a mean-field microkinetic model on rev-vdW-DF2 (worse than guessing on published processes) predicts that thermal ALD of Mo on Mo(321) using MoCl₄ and N₂H₄ (doses: 10 Pa for 2 s then 100 Pa for 10 s, with 5 s purges) (remark: this model missed its lab check; every site acts as a step edge in the model; saturation is unsure, as dense layers rebuild the surface; no growth of Mo, with solid MoCl2 favoured; that may be false, as this functional puts deposition too far uphill) has a net growth per cycle (GPC) of Mo at 300 °C of 0.00 atoms/nm².